Calculations on ZnCu3O4 (space group Pm-3n) with GGA-PBEsol yield a volume of 10.0 A^3/atom.
With HSE06+D3, we obtain for He (space group Fm-3m) (pressure: 4 GPa) (remark: doubtful: two programs disagree under rVV10) a volume of 8.4 A^3/atom.
Calculations on Cs2MgGeS4 (space group I-42m) with PBEsol+D3 yield a volume of 27.2 A^3/atom.
Calculations on La4ZrN5 (space group I4/m) with r2SCAN-L yield a volume of 16.9 A^3/atom.